Calculated properties

Compound; Symmetry; Case; Functional; Remark; Result
VTi₂WC₄; C2/m, no. 12; -; HSE06 hybrid DFT; doubtful: it includes the strain energy of another functional's geometry; formation energy -0.67 eV/atom
ordered In₀.₇₅Al₀.₂₅Sb; P3m1, no. 156; (11-20)-oriented surface, t_film = 6.8 Å; HSE06 hybrid DFT; -; ionization energy 5.32 eV
Ag₄HfMg₅; P4/mmm, no. 123; (110)-oriented surface, t_film = 6.7 Å; r2SCAN meta-GGA; -; "mean distance to the nearest neighbour 2.799 Å; distance between the film's outermost nuclei 4.867 Å; shortest distance between two atoms 2.740 Å"
SrBaSi; F-43m, no. 216; (110)-oriented surface, t_film = 13.6 Å; MS-B86bl; -; electron affinity 2.19 eV
Cu₃Au₂; I4/mmm, no. 139; -; AM05; -; theoretical band gap 0.00 eV
ordered Zn₀.₅Cd₀.₅Se; Pmn2₁, no. 31; -; AM05; doubtful: the k-mesh, or the interpolation on it, may be too coarse; "reflectance at 589 nm 24.54 %; refractive index at 589 nm 2.930; extinction coefficient at 589 nm 0.293"
SrZnSi; P63/mmc; -; mBEEF; doubtful: the average over energy may be far from the value at the Fermi level itself, and can even change the other way; density of states within about 0.4 eV of the Fermi level 0.198 states/eV per atom
scandium(III) sulfide; Fddd, no. 70; -; HSE06 hybrid DFT; -; volume 21.3 Å³/atom
CuSn2; Fm-3m; -; DFT-LDA; doubtful; "density of states within about 0.2 eV of the Fermi level 0.505 states/eV per atom; mean Fermi velocity 10.78 10⁵ m/s"
MnK₂GeF₆; R-3, no. 148; (10-10)-oriented surface, t_film = 3.5 Å; PBEsol+U; -; net magnetic moment 0.50 μB/atom
Al₅Mn; P-62m, no. 189; (10-10)-oriented surface, t_film = 16.2 Å; r²SCAN+rVV10; -; work function 3.83 eV
Al₃Zr₂Sc; Imma, no. 74; -; OFR2; doubtful: it includes the strain energy of another functional's geometry; formation energy -0.46 eV/atom